Computed values

When ZrTi2N3 (space group No. 164) is calculated with PBEsol, the lattice parameter a is 3.060 Å, the c lattice constant is 7.492 Å, the volumetric mass density is 6.259 g cm⁻³, the avg. NN distance rNN is 2.145 Å, the shortest center-to-vertex distance in the Zr coordination polyhedron is 2.240 Å and the maximum distance from Zr to its first-shell neighbors is 2.240 Å.